half-Heusler NiMnSb (F$\bar{4}$3m), (110) slab, 4.1-Å-thick slab by DFT (LDA) -> work function 4.42 eV
CsLiHgF$_6$ (cesium lithium mercury fluoride) (P312), (11$\bar{2}$0) slab, 10.9-Å-thick slab by DFT (LDA) (remark: doubtful: it includes the strain energy of another functional's geometry) -> γ$_{surf}$ 0.37 J m⁻²
CaPtAs (calcium platinum arsenide) (P$\bar{6}$m2), (11$\bar{2}$0) slab, 8.4-Å-thick slab by DFT-r2SCAN -> N(E) within ~0.2 eV of E$_F$ 0.633 states/eV per atom
scheelite-type BaWO$_4$ by OFR2 -> calculated largest spacing between adjacent energy levels near the Fermi level 4.813 eV, calculated ε(lowest unoccupied) − ε(highest occupied) 4.813 eV